With HISS, we obtain for fluorine substituting for oxygen in amorphous InGaZnO<sub>4</sub> (3-fold O site, pre-defect distances 1.84/1.88 Å to Ga and 2.03 Å to Zn) (remark: a learned potential made the glass; not checked against measurements; one site in one model; includes a lasting rearrangement of the glass) a Fermi level, counted upwards from the conduction band minimum, at which the ion takes two electrons and parts into a neutral O vacancy and a distant ion (charge +1) of 0.07 eV.
Calculations on the F_O defect in a-In-Ga-O (In/Ga = 1/1) (at the oxygen site bound to gallium at 1.82 and 2.01 Å and to indium at 2.16 and 2.20 Å prior to defect formation) with r²SCAN (remark: a learned potential made the glass; not checked against measurements; one site in one model) yield a Fermi level, counted upwards from the conduction band minimum, at which the ion takes two electrons and parts into a neutral O vacancy and a distant ion (charge +1) of 0.62 eV.
With HSE06, we obtain for F on O's site in amorphous Ga-Zn oxide (Ga:Zn = 2:1) (at an O site originally bonded to Ga at 1.84 Å, Ga at 1.86 Å, Ga at 1.89 Å) (remark: a learned potential made the glass; not checked against measurements; one site in one model; a lower form exists) a Fermi level, counted upwards from the conduction band minimum, at which the ion takes two electrons and parts into a neutral O vacancy and a distant ion (charge +1) of 0.22 eV.
With DD-PBE0, we obtain for chlorine substituting for oxygen in amorphous indium gallium zinc oxide (In:Ga:Zn = 4:2:3) (O site, d(In–O) = 2.07, 2.10, 2.17 Å in the defect-free cell) (remark: a learned potential made the glass; not checked against measurements; one site in one model) a Fermi level, counted upwards from the conduction band minimum, at which the ion takes two electrons and parts into a neutral O vacancy and a distant ion (charge +1) of 0.37 eV.
Calculations on fluorine substituting for oxygen in amorphous indium gallium zinc oxide (In:Ga:Zn = 2:1:3) (where the host O had one 1.87 Å bond to Ga and three bonds to Zn of 1.97, 2.02 and 2.20 Å) with DD-PBE0 (remark: a learned potential made the glass; not checked against measurements; one site in one model) yield a Fermi level, counted upwards from the conduction band minimum, at which the ion takes two electrons and parts into a neutral O vacancy and a distant ion (charge +1) of 0.63 eV.
Calculations on the F_O defect in a-In-Zn-O (In/Zn = 1/5) (at the oxygen site bound to zinc at 2.00 and 2.11 Å and to indium at 2.15 and 2.21 Å prior to defect formation) with DD-PBE0 (remark: a learned potential made the glass; not checked against measurements; one site in one model) yield a Fermi level, counted upwards from the conduction band minimum, at which the ion takes two electrons and parts into a neutral O vacancy and a distant ion (charge +1) of 0.36 eV.
With r²SCAN, we obtain for fluorine substituting for oxygen in amorphous indium gallium zinc oxide (In:Ga:Zn = 2:1:1) (where the host O had one 1.98 Å bond to Zn and three bonds to In of 2.07, 2.15 and 2.28 Å) (remark: a learned potential made the glass; not checked against measurements; one site in one model) a Fermi level, counted upwards from the conduction band minimum, at which the ion takes two electrons and parts into a neutral O vacancy and a distant ion (charge +1) of 0.69 eV.
With r²SCAN, we obtain for fluorine substituting for oxygen in amorphous indium gallium zinc oxide (In:Ga:Zn = 5:1:3) (where the host O had one 2.06 Å bond to Zn and three bonds to In of 2.09, 2.12 and 2.46 Å) (remark: a learned potential made the glass; not checked against measurements; one site in one model) a Fermi level, counted upwards from the conduction band minimum, at which the ion takes two electrons and parts into a neutral O vacancy and a distant ion (charge +1) of 1.13 eV.
With HSE06, we obtain for the Cl_O defect in a-In-Ga-O (In/Ga = 3/1) (O site, d(In–O) = 2.06, 2.07, 2.10 Å in the defect-free cell) (remark: a learned potential made the glass; not checked against measurements; one site in one model) a Fermi level, counted upwards from the conduction band minimum, at which the ion takes two electrons and parts into a neutral O vacancy and a distant ion (charge +1) of 1.11 eV.
Calculations on F on O's site in amorphous In-Zn oxide (In:Zn = 1:2) (mean over sites) with r²SCAN (remark: a learned potential made the glass; not checked against measurements; some of the neutral vacancies are shallow in r2SCAN, and may ionise in a larger cell) yield a Fermi level, counted upwards from the conduction band minimum, at which the ion takes two electrons and parts into a neutral O vacancy and a distant ion (charge +1) of 0.87 eV.
Calculations on the Cl_O defect in a-In-Ga-O (In/Ga = 2/1) (at the oxygen site bound to gallium at 1.87 and 1.89 Å and to indium at 2.41 and 2.47 Å prior to defect formation) with r²SCAN (remark: a learned potential made the glass; not checked against measurements; one site in one model; includes a lasting rearrangement of the glass) yield a Fermi level, counted upwards from the conduction band minimum, at which the ion takes two electrons and parts into a neutral O vacancy and a distant ion (charge +1) of 0.89 eV.
Calculations on chlorine substituting for oxygen in amorphous indium gallium zinc oxide (In:Ga:Zn = 2:1:2) (where the host O had one 2.01 Å bond to Zn and three bonds to In of 2.08, 2.19 and 2.24 Å) with HSE06 (remark: a learned potential made the glass; not checked against measurements; one site in one model) yield a Fermi level, counted upwards from the conduction band minimum, at which the ion takes two electrons and parts into a neutral O vacancy and a distant ion (charge +1) of 0.13 eV.
With r²SCAN, we obtain for fluorine substituting for oxygen in amorphous indium gallium zinc oxide (In:Ga:Zn = 1:2:1) (threefold O site in the pristine host, with Ga at 1.85 Å, Zn at 1.94 Å and In at 2.27 Å) (remark: a learned potential made the glass; not checked against measurements; one site in one model) a Fermi level, counted upwards from the conduction band minimum, at which the ion takes two electrons and parts into a neutral O vacancy and a distant ion (charge +1) of 0.61 eV.
With HSE06, we obtain for the Cl_O defect in a-Ga-Zn-O (Ga/Zn = 5/1) (O site, d(Ga–O) = 1.83, 1.84, 1.92 Å in the defect-free cell) (remark: a learned potential made the glass; not checked against measurements; one site in one model) a Fermi level, counted upwards from the conduction band minimum, at which the ion takes two electrons and parts into a neutral O vacancy and a distant ion (charge +1) of -0.64 eV.
With HSE06, we obtain for fluorine substituting for oxygen in amorphous indium gallium zinc oxide (In:Ga:Zn = 1:1:2) (3-fold O site, pre-defect distances 1.79/1.85 Å to Ga and 1.94 Å to Zn) (remark: a learned potential made the glass; not checked against measurements; one site in one model; it settled at another place or with other bonds) a Fermi level, counted upwards from the conduction band minimum, at which the ion takes two electrons and parts into a neutral O vacancy and a distant ion (charge +1) of 0.17 eV.
With DD-PBE0, we obtain for chlorine substituting for oxygen in amorphous indium gallium zinc oxide (In:Ga:Zn = 10:1:1) (where the host O had one 1.86 Å bond to Ga and three bonds to In of 2.18, 2.24 and 2.28 Å) (remark: a learned potential made the glass; not checked against measurements; one site in one model; includes a lasting rearrangement of the glass) a Fermi level, counted upwards from the conduction band minimum, at which the ion takes two electrons and parts into a neutral O vacancy and a distant ion (charge +1) of 0.37 eV.